First-principles data

PBEsol run on α-cristobalite SiO2(101) with 4.9 single silanols per nm², band of the O-H stretch of weakly hydrogen-bonded OH bonded to Si (2 modes per cell) at the reacting site after the step O-H* + SiMe3(NMe2) → O-SiMe3* + HNMe2, 1.6 nm² cell (remark: not checked against measurements; the product may have lower forms; rough, from few k-points) finished: infrared intensity (per cell, summed over both in-plane directions) = 750 km/mol
ωB97M-V/SMD//B3LYP-D4 run on F⁻ attack on a SiF3-OSiH3 cluster representing SiO2 with Si–O bond rupture in aqueous medium, microsolvated by 2 extra waters, 1 mol/L etchant, associative route (remark: this method missed its lab check) finished: Gibbs energy of the first intermediate relative to the separated reactants (adduct, 25 °C) = -48.1 kJ/mol, Gibbs energy of the second transition state relative to the separated reactants (Si-O forms, 25 °C) = -30.7 kJ/mol, Gibbs energy of the second intermediate relative to the separated reactants (adduct, 25 °C) = -36.9 kJ/mol, Gibbs energy of the third transition state relative to the separated reactants (2 H transfers, 25 °C) = 0.8 kJ/mol, Gibbs energy of the third intermediate relative to the separated reactants (adduct, 25 °C) = -17.3 kJ/mol, Gibbs energy of the fourth transition state relative to the separated reactants (Si-O breaks, 25 °C) = -16.6 kJ/mol
r2SCAN+rVV10 run on Si(111), with one OH on each top Si atom, after replacing 7.8 OH per nm² by F, 1.15 nm² cell (remark: from a provisional projection) finished: mean ICOHP of the intact back bonds to Si before the modification (surface Si bonded to 1 F of the added atoms) = -5.62 eV, mean ICOHP of the intact back bonds to Si after the modification (surface Si bonded to 1 F of the added atoms) = -5.70 eV
RPBE on rescaled r2SCAN geometries run on one argon atom introduced into the amorphous WN structure, mean over cells, most stable site half filled in equilibrium with ideal Ar gas (remark: not checked against measurements; a most stable site has a host atom moved to another place, and a lower one may have been missed; a learned potential made the glass) finished: log10 of the gas pressure in bar (25 °C) = 77.0, log10 of the gas pressure in bar (100 °C) = 62.9, log10 of the gas pressure in bar (400 °C) = 37.8